tetragonal Ca2ScPd3 (space group P4/mmm) by BEEF-vdW → density of states within about 0.2 eV of the Fermi level 0.587 states/eV per atom
monoclinic RbSb (space group P21/c), (010)-oriented surface, slab thickness = 7.2 Å by r²SCAN → electron affinity 2.57 eV
rhombohedral LuScB2O6 (space group R-3), neutral vacancy on the oxygen sublattice (V_O), 40-atom simulation cell by HSE06 → calculated widest gap near the Fermi level 3.828 eV, calculated gap between filled and empty levels 3.828 eV
orthorhombic CaO2 (calcium peroxide) (space group Immm) by GAM → bulk modulus 89 GPa
cubic Y4Ir7Ge6 (space group Im-3m), neutral vacancy on the iridium sublattice (V_Ir) (4-fold site), 34-atom simulation cell by r²SCAN → density of states within about 0.4 eV of the Fermi level 0.345 states/eV per atom
cubic Pd3In (space group Pm-3m), iron incorporated on the indium sublattice (Fe_In), 1 of 8 replaced by mBEEF (remark: doubtful: it includes the strain energy of another functional's geometry) → substitution energy 1.14 eV
tetragonal KAuC2 (space group P4/mmm) by HSE06 → calculated widest gap near the Fermi level 2.863 eV, calculated gap between filled and empty levels 2.863 eV
tetragonal ordered MgIn4.5Ga0.5 (space group P4/mmm), neutral vacancy on the indium sublattice (V_In) (site 3 of 4), 24-atom simulation cell by PBEsol → density of states within about 0.4 eV of the Fermi level 0.435 states/eV per atom
ZnWF6 (space group R-3) by AM05 → density of states within about 0.4 eV of the Fermi level 1.006 states/eV per atom
trigonal Sr3SSe2 (space group P-3m1), (11-20)-oriented surface, slab thickness = 10.8 Å by HSE06 → calculated smallest direct gap 2.608 eV
orthorhombic InGa2P2Sb (space group Imm2), (010)-oriented surface, slab thickness = 6.2 Å by r2SCAN+rVV10 → surface energy 0.83 J/m²
trigonal MgAu2AgAl2 (space group P-3m1), (11-20)-oriented surface, slab thickness = 9.0 Å by r²SCAN → surface energy 0.99 J/m²
monoclinic BiGaO3 (space group Cm), neutral vacancy on the bismuth sublattice (V_Bi), 30-atom simulation cell by HSE06 → calculated widest gap near the Fermi level 2.461 eV, calculated gap between filled and empty levels 1.106 eV, net spin moment of the cell 1 μB, largest spin moment on one atom 0.250 μB
PtAg3Zn4, (110)-cut slab, ≈8 Å thick, Ag → Cu substitution at the outermost Ag sites by r²SCAN → work function 4.53 eV
orthorhombic SnReS4 (space group Pmma), nanosheet, 2-layer-thick film by r2SCAN+rVV10 → work function 3.49 eV
B2 uranium arsenide by r2SCAN+SOC → net magnetic moment 1.42 μB per atom
KReClF5 (space group I4mm) by SevenNet-0 (machine-learned potential) (remark: doubtful: the cell and its end members may not have kept one structure) → energy of mixing from KReF6 and KReCl6 in the Fm-3m structure -9.220 meV/atom
orthorhombic Ag2GeS3 (space group Cmc21), gallium incorporated on the germanium sublattice (Ga_Ge), 1 of 6 replaced by r²SCAN → substitution energy -0.50 eV
rhombohedral Cu4GaTe5 (space group R3m), (11-20)-oriented surface, slab thickness = 4.2 Å by HSE06 (remark: doubtful: it includes the strain energy of another functional's geometry) → surface energy 0.19 J/m²
hexagonal YCuPb (space group P63mc), (10-10)-oriented surface, slab thickness = 7.9 Å by PBEsol → work function 4.45 eV
tetragonal Zr2AuAg (space group P4mm), neutral carbon interstitial defect (C_i), 32-atom cell, μ_i = μ_i(pure element) by vdW-DF3-opt1 (remark: doubtful: it includes the strain energy of another functional's geometry) → formation energy 0.52 eV
Y4C5 (space group Pbam), B substituting for C (site 1 of 3), 1 in 20 by vdW-DF2 (remark: doubtful: the cells may differ in a second way, such as a distortion that only some of them made, so their differences needn't come from the stated change) → density of states within about 0.4 eV of the Fermi level 0.370 states/eV per atom
monoclinic In6AlP2As5 (space group Cm), neutral antisite indium on the phosphorus sublattice (In_P) (next to 4 In), 42-atom cell, μ_i = μ_i(pure element) by r2SCAN+D3(BJ)-ATM → formation energy 2.61 eV
tetragonal KBe4As3 (space group P4/mmm), neutral vacancy on the potassium sublattice (V_K), 32-atom simulation cell by PBEsol (remark: doubtful) → net spin moment of the cell 0.013 μB, largest spin moment on one atom 0.001 μB